Crystal  Space group  Method  Second-order elastic constant C44 [GPa]  Poisson's ratio (Hill)  Longitudinal sound speed in the polycrystalline material [km/s]  Polycrystalline shear wave velocity [km/s]  Debye temperature ΘD from the average sound velocity [K]
CuIr4Sr2Sb3  P-4m2  SevenNet-l3i5 (machine-learned potential)  34.03  0.391  3.708  1.567  190.5